DFT results

Crystal & System & Method & Remark & Result \\
\hline
pristine anatase TiO$_2$(101) & Al atom (bonded to 3 C, and to O of the surface) of intact adsorbed AlMe3, coverage 0.86 per nm² & PBEsol ΔSCF on r²SCAN+rVV10 geometries & not checked against measurements & core-level Al 2p3/2 binding-energy shift (relative to Al bonded to 3 C in gaseous AlMe3) -1.63 eV \\
clean AlN(10$\bar{1}$0) surface & surface Al atom (bonded to 4 N, and to W of the adsorbate; 1.1 Å below the adsorbate-free surface's top heavy atom) beside reacted W(NtBu)2(NMe2)2 (split into C10H24N3W (on Al and N) and C2H6N (on Al)), coverage 0.59 per nm² & HSE06 ΔSCF on r²SCAN+rVV10 geometries & its lab check passed, but had no case like this; other products may be lower & core-level Al 2p3/2 binding-energy shift (relative to the substrate's own line) 0.16 eV \\
bare (1$\bar{1}$02) surface of α-Al$_2$O$_3$ & surface Al atom (bonded to 5 O, and to Br of the adsorbate; 0.1 Å below the adsorbate-free surface's top heavy atom) beside reacted HBr (split into Br (on Al) and H (on O)), coverage 0.82 per nm² & r²SCAN ΔSCF on r²SCAN+rVV10 geometries & its lab check passed, but had no case like this; other products may be lower & core-level Al 2p3/2 binding-energy shift (relative to the substrate's own line) 0.04 eV; initial-state part of the Al 2p3/2 shift (relative to the substrate's own line) 0.00 eV; final-state (screening) part of the Al 2p3/2 shift (relative to the substrate's own line) 0.04 eV \\
β-Si3N4(0001) with 6.0 OH and 6.0 NH per nm² & Al atom (bonded to O and 2 C, and to O of the surface) of intact adsorbed AlMe2(OiPr), coverage 0.67 per nm² & HSE06 ΔSCF on r²SCAN+rVV10 geometries & not checked against measurements; the surface is metastable, as it has a lower form & core-level Al 2p3/2 binding-energy shift (relative to Al bonded to O and 2 C in gaseous AlMe2(OiPr)) -0.90 eV \\
amorphous HfO2 with 6.7 OH per nm² & Al atom (in CH4AlO; bonded to O and C, and to 2 O of the surface) of the adsorbed product of the step O-AlMe2* + H2O → O-AlMe(OH)* + CH4 (earlier: AlMe3 monomer binds at O-H and loses Me as CH4), coverage 0.84 per nm² & HSE06 ΔSCF on r²SCAN+rVV10 geometries & not checked against measurements; one small patch, and a learned potential made the glass; the product may have lower forms & core-level Al 2p3/2 binding-energy shift (relative to Al bonded to 3 C in gaseous AlMe3) -1.03 eV \\